formula & case & theory & remark & energy change from the isolated neutral dangling bond and gaseous H$_{2}$S to the initial state [eV] & relative energy of the final state (zero: separated neutral dangling bond and H$_{2}$S gas molecule) [eV] \\
\hline
threefold-coordinated Si with back bonds to one Ge, one O and one Si near the interface of HfO$_{2}$/SiO$_{2}$ on Si-strained Si$_{0.75}$Ge$_{0.25}$(001) & 0.6 Å into the Si0.75Ge0.25 from interface 1, the upper (001) face of Si0.75Ge0.25 against SiO2, total charge 0, reaction: Si• + H2S → Si-SH + H & r2SCAN+rVV10 & one path at one site in one model; the released atom ends up bonded, not free; not checked against measurements & 0.36 & 0.36 \\